Compound	Symmetry	System	Theory	Remark	Result
Ta2O5 (tantalum pentoxide)	Cmmm	-	DFT-PBE	-	directionally averaged hole effective mass (harmonic mean) 2.152 mₑ
Mo2SeS3	-	nanosheet, uniaxial strain of +1.6% parallel to the shortest primitive vector	DFT (r2SCAN)	doubtful	directionally averaged hole effective mass (harmonic mean) 0.561 mₑ
AgAuO	Cmme	uniaxially strained by +2.4% along [100]	DFT-PBE	-	directionally averaged hole effective mass (harmonic mean) 0.292 mₑ
Ti2Pt2GeSi	P-4m2	-	PW91	-	directionally averaged hole effective mass (harmonic mean) 0.712 mₑ; Hill-averaged shear modulus GH 62.33 GPa; polycrystalline Young's modulus (Hill) 166.4 GPa; elastic tensor component C11 262.8 GPa; elastic tensor component C12 98.57 GPa
Ga8TeSe7	P3m1	under biaxial strain of -2.4% in the (0001) plane, other dimensions fixed	PBE+D3(BJ)	-	directionally averaged hole effective mass (harmonic mean) 0.263 mₑ; E(ε) − E(0) 11.49 meV/atom; mean biaxial stress (tension positive) -3.043 GPa
Mo4S6SeTe	P3m1	-	GFN1-xTB (tight binding)	doubtful: it relaxed to a cell whose proportions differ from the given one's by over 8%	directionally averaged hole effective mass (harmonic mean) 1.100 mₑ; Hill-averaged shear modulus GH 27.68 GPa; polycrystalline Young's modulus (Hill) 71.17 GPa; elastic tensor component C11 148.8 GPa; elastic tensor component C12 29.57 GPa
PbZrO3 (lead zirconate)	P4mm	ε_biax = +1.2% in the (100) plane	DFT-PBEsol	doubtful	directionally averaged hole effective mass (harmonic mean) 0.551 mₑ
Sc3Ga2AlN6	P3m1	-	AM05	doubtful	directionally averaged hole effective mass (harmonic mean) 6.223 mₑ
GaAlN2	Pmn21	uniaxially strained by +2.4% along [100]	DFT (LDA)	-	directionally averaged hole effective mass (harmonic mean) 0.595 mₑ
BaSnO2	P4mm	-	rev-vdW-DF2	-	directionally averaged hole effective mass (harmonic mean) 0.982 mₑ; Hill-averaged shear modulus GH 26.99 GPa; polycrystalline Young's modulus (Hill) 70.47 GPa; elastic tensor component C11 100.7 GPa; elastic tensor component C12 82.49 GPa
cubic aluminum fluoride	-	under biaxial strain of +2% in the (001) plane, other dimensions fixed	r2SCAN+D3(BJ)	doubtful	directionally averaged hole effective mass (harmonic mean) 2.385 mₑ
Rb3Ca2Cl7	I4/mmm	-	DFT-PBEsol	-	directionally averaged hole effective mass (harmonic mean) 2.106 mₑ
Cd5S2Se2Te	I-4m2	uniaxially strained by -4.5% along [001]	DFT (r2SCAN)	-	directionally averaged hole effective mass (harmonic mean) 0.304 mₑ; E(ε) − E(0) 3.739 meV/atom; uniaxial stress σ (positive in tension) -0.862 GPa
Y2Al3BN6	P3m1	-	DFT-PBEsol	-	directionally averaged hole effective mass (harmonic mean) 0.889 mₑ
AgCu3O2	Cmce	-	DFT (r2SCAN)	-	directionally averaged hole effective mass (harmonic mean) 0.522 mₑ
KBiHf2O6	Amm2	at 15 GPa	DFT (r2SCAN)	-	directionally averaged hole effective mass (harmonic mean) 1.644 mₑ